r2SCAN predicts that Ce2Fe12P7 [P-6] has a Drude plasma frequency of 0.95 eV, an RMS Fermi velocity of 1.34 ×10⁵ m/s, an electrical resistivity times electron MFP of 90.8 ×10⁻¹⁶ Ω m², a minimum plasma energy ħω_p of 0.44 eV, a max. plasma freq. of 1.53 eV and a figure of merit ρλ along the optimal transport axis of 39.2 ×10⁻¹⁶ Ω m².
r2SCAN+rVV10 predicts that CaMo6Te8 [R-3] has a Drude plasma frequency of 1.07 eV, an RMS Fermi velocity of 1.52 ×10⁵ m/s, an electrical resistivity times electron MFP of 80.0 ×10⁻¹⁶ Ω m², a minimum plasma energy ħω_p of 0.71 eV, a max. plasma freq. of 1.21 eV and a figure of merit ρλ along the optimal transport axis of 67.4 ×10⁻¹⁶ Ω m².
r2SCAN gives Pd7Cu2 [P-31m] a Drude plasma frequency of 5.43 eV, an RMS Fermi velocity of 3.55 ×10⁵ m/s, an electrical resistivity times electron MFP of 7.55 ×10⁻¹⁶ Ω m², a minimum plasma energy ħω_p of 5.15 eV, a max. plasma freq. of 5.57 eV and a figure of merit ρλ along the optimal transport axis of 7.18 ×10⁻¹⁶ Ω m².
r2SCAN predicts that Zr11Fe4Zn9 [Cmmm] has a Drude plasma frequency of 2.08 eV, an RMS Fermi velocity of 2.44 ×10⁵ m/s, an electrical resistivity times electron MFP of 29.9 ×10⁻¹⁶ Ω m², a minimum plasma energy ħω_p of 1.29 eV, a max. plasma freq. of 2.87 eV and a figure of merit ρλ along the optimal transport axis of 16.6 ×10⁻¹⁶ Ω m².
r2SCAN predicts that Zr8CoNi2 [I4/mmm] has a Drude plasma frequency of 2.81 eV, an RMS Fermi velocity of 2.65 ×10⁵ m/s, an electrical resistivity times electron MFP of 18.5 ×10⁻¹⁶ Ω m², a minimum plasma energy ħω_p of 2.79 eV, a max. plasma freq. of 2.86 eV and a figure of merit ρλ along the optimal transport axis of 18.2 ×10⁻¹⁶ Ω m².
r2SCAN+rVV10 predicts that MnCrS4 [C2/m] has a Drude plasma frequency of 2.54 eV, an RMS Fermi velocity of 3.53 ×10⁵ m/s, an electrical resistivity times electron MFP of 28.4 ×10⁻¹⁶ Ω m², a minimum plasma energy ħω_p of 2.17 eV, a max. plasma freq. of 2.88 eV and a figure of merit ρλ along the optimal transport axis of 21.4 ×10⁻¹⁶ Ω m².
r2SCAN gives rhodium diarsenide [Pnnm] a Drude plasma frequency of 3.43 eV, an RMS Fermi velocity of 5.25 ×10⁵ m/s, an electrical resistivity times electron MFP of 22.6 ×10⁻¹⁶ Ω m², a minimum plasma energy ħω_p of 2.91 eV, a max. plasma freq. of 4.28 eV and a figure of merit ρλ along the optimal transport axis of 14.2 ×10⁻¹⁶ Ω m².
r2SCAN+rVV10 gives Na2InPuTe4 [P2/m] a Drude plasma frequency of 1.30 eV, an RMS Fermi velocity of 3.94 ×10⁵ m/s, an electrical resistivity times electron MFP of 122 ×10⁻¹⁶ Ω m², a minimum plasma energy ħω_p of 0.45 eV, a max. plasma freq. of 1.76 eV and a figure of merit ρλ along the optimal transport axis of 64.2 ×10⁻¹⁶ Ω m².
r2SCAN gives Rh2Pd3Pt2 [C2/m] a Drude plasma frequency of 5.24 eV, an RMS Fermi velocity of 3.89 ×10⁵ m/s, an electrical resistivity times electron MFP of 8.58 ×10⁻¹⁶ Ω m², a minimum plasma energy ħω_p of 4.82 eV, a max. plasma freq. of 5.56 eV and a figure of merit ρλ along the optimal transport axis of 7.55 ×10⁻¹⁶ Ω m².
r2SCAN gives Fe2CoPt8 [C2/m] a Drude plasma frequency of 3.79 eV, an RMS Fermi velocity of 3.38 ×10⁵ m/s, an electrical resistivity times electron MFP of 14.3 ×10⁻¹⁶ Ω m², a minimum plasma energy ħω_p of 3.54 eV, a max. plasma freq. of 3.98 eV and a figure of merit ρλ along the optimal transport axis of 12.6 ×10⁻¹⁶ Ω m².
r2SCAN gives Ti2NiPdAu2Al2 [P-4m2] a Drude plasma frequency of 4.30 eV, an RMS Fermi velocity of 4.33 ×10⁵ m/s, an electrical resistivity times electron MFP of 12.1 ×10⁻¹⁶ Ω m², a minimum plasma energy ħω_p of 4.17 eV, a max. plasma freq. of 4.36 eV and a figure of merit ρλ along the optimal transport axis of 11.8 ×10⁻¹⁶ Ω m².
r2SCAN predicts that Pd2CuZn3 [P-3m1] has a Drude plasma frequency of 7.14 eV, an RMS Fermi velocity of 9.38 ×10⁵ m/s, an electrical resistivity times electron MFP of 9.65 ×10⁻¹⁶ Ω m², a minimum plasma energy ħω_p of 6.55 eV, a max. plasma freq. of 7.41 eV and a figure of merit ρλ along the optimal transport axis of 9.07 ×10⁻¹⁶ Ω m².
r2SCAN gives Hf3Pd4P4 [Pm] a Drude plasma frequency of 1.08 eV, an RMS Fermi velocity of 2.80 ×10⁵ m/s, an electrical resistivity times electron MFP of 132 ×10⁻¹⁶ Ω m², a minimum plasma energy ħω_p of 0.87 eV, a max. plasma freq. of 1.24 eV and a figure of merit ρλ along the optimal transport axis of 101 ×10⁻¹⁶ Ω m².
r2SCAN gives LaNi3Sn2 [P-62m] a Drude plasma frequency of 2.45 eV, an RMS Fermi velocity of 2.69 ×10⁵ m/s, an electrical resistivity times electron MFP of 24.1 ×10⁻¹⁶ Ω m², a minimum plasma energy ħω_p of 1.63 eV, a max. plasma freq. of 3.56 eV and a figure of merit ρλ along the optimal transport axis of 12.3 ×10⁻¹⁶ Ω m².
r2SCAN predicts that LiAcPt2Ge2 [P-3m1] has a Drude plasma frequency of 5.17 eV, an RMS Fermi velocity of 6.04 ×10⁵ m/s, an electrical resistivity times electron MFP of 12.7 ×10⁻¹⁶ Ω m², a minimum plasma energy ħω_p of 2.26 eV, a max. plasma freq. of 6.13 eV and a figure of merit ρλ along the optimal transport axis of 9.48 ×10⁻¹⁶ Ω m².
r2SCAN predicts that MgNi3Rh3P4 [P-6m2] has a Drude plasma frequency of 3.22 eV, an RMS Fermi velocity of 3.66 ×10⁵ m/s, an electrical resistivity times electron MFP of 18.0 ×10⁻¹⁶ Ω m², a minimum plasma energy ħω_p of 3.09 eV, a max. plasma freq. of 3.47 eV and a figure of merit ρλ along the optimal transport axis of 14.9 ×10⁻¹⁶ Ω m².
r2SCAN predicts that Sr2RhPdAl4 [Amm2] has a Drude plasma frequency of 4.11 eV, an RMS Fermi velocity of 5.67 ×10⁵ m/s, an electrical resistivity times electron MFP of 17.6 ×10⁻¹⁶ Ω m², a minimum plasma energy ħω_p of 3.18 eV, a max. plasma freq. of 4.76 eV and a figure of merit ρλ along the optimal transport axis of 14.1 ×10⁻¹⁶ Ω m².
r2SCAN predicts that HfP [R3m] has a Drude plasma frequency of 1.91 eV, an RMS Fermi velocity of 3.96 ×10⁵ m/s, an electrical resistivity times electron MFP of 55.1 ×10⁻¹⁶ Ω m², a minimum plasma energy ħω_p of 1.44 eV, a max. plasma freq. of 2.11 eV and a figure of merit ρλ along the optimal transport axis of 45.3 ×10⁻¹⁶ Ω m².
r2SCAN predicts that MnNi3Cu4 [C2/m] has a Drude plasma frequency of 3.94 eV, an RMS Fermi velocity of 3.61 ×10⁵ m/s, an electrical resistivity times electron MFP of 12.5 ×10⁻¹⁶ Ω m², a minimum plasma energy ħω_p of 3.35 eV, a max. plasma freq. of 4.52 eV and a figure of merit ρλ along the optimal transport axis of 10.1 ×10⁻¹⁶ Ω m².
r2SCAN predicts that MgIr4B3 [Pmmm] has a Drude plasma frequency of 5.09 eV, an RMS Fermi velocity of 6.66 ×10⁵ m/s, an electrical resistivity times electron MFP of 13.5 ×10⁻¹⁶ Ω m², a minimum plasma energy ħω_p of 3.40 eV, a max. plasma freq. of 6.18 eV and a figure of merit ρλ along the optimal transport axis of 9.27 ×10⁻¹⁶ Ω m².
r2SCAN gives CaCuZn [Pnma] a Drude plasma frequency of 4.89 eV, an RMS Fermi velocity of 5.88 ×10⁵ m/s, an electrical resistivity times electron MFP of 13.0 ×10⁻¹⁶ Ω m², a minimum plasma energy ħω_p of 4.17 eV, a max. plasma freq. of 5.97 eV and a figure of merit ρλ along the optimal transport axis of 9.01 ×10⁻¹⁶ Ω m².
r2SCAN predicts that Sc2TiRh5B2 [P4/mbm] has a Drude plasma frequency of 3.33 eV, an RMS Fermi velocity of 5.18 ×10⁵ m/s, an electrical resistivity times electron MFP of 23.9 ×10⁻¹⁶ Ω m², a minimum plasma energy ħω_p of 1.13 eV, a max. plasma freq. of 5.55 eV and a figure of merit ρλ along the optimal transport axis of 8.87 ×10⁻¹⁶ Ω m².
r2SCAN predicts that Hf3Rh4Ag [R-3m] has a Drude plasma frequency of 3.99 eV, an RMS Fermi velocity of 3.85 ×10⁵ m/s, an electrical resistivity times electron MFP of 13.4 ×10⁻¹⁶ Ω m², a minimum plasma energy ħω_p of 3.63 eV, a max. plasma freq. of 4.16 eV and a figure of merit ρλ along the optimal transport axis of 12.6 ×10⁻¹⁶ Ω m².
r2SCAN predicts that ZnGa4Al [C2/c] has a Drude plasma frequency of 8.98 eV, an RMS Fermi velocity of 12.3 ×10⁵ m/s, an electrical resistivity times electron MFP of 7.92 ×10⁻¹⁶ Ω m², a minimum plasma energy ħω_p of 8.31 eV, a max. plasma freq. of 9.45 eV and a figure of merit ρλ along the optimal transport axis of 7.12 ×10⁻¹⁶ Ω m².